wurtzite aluminum nitride, pair made of a N monovacancy and a substitutional Zn impurity at the Al site (V_{N}–Zn_{Al}), charge -1, spin 1/2, about Cs symmetry, nucleus: Al with 4 N at 1.87 to 1.89 Å, 3.05 Å from the atom with the most spin / r2SCAN on HSE06 geometries / ²⁷Al quadrupolar coupling constant 0.69 MHz / N↑ − N↓ in the atom's Voronoi cell 0.008 electrons
alpha-alumina, pair made of interstitial Cu and a substitutional N impurity at the O site (Cuᵢ–N_{O}), charge +2, spin 1, about C1 symmetry, nucleus: Al with 5 O at 1.83 to 1.99 Å and 1 N at 2.03 Å, 3.65 Å from the atom with the most spin / PBEsol on HSE06 geometries / ²⁷Al quadrupolar coupling constant -3.94 MHz / N↑ − N↓ in the atom's Voronoi cell 0.012 electrons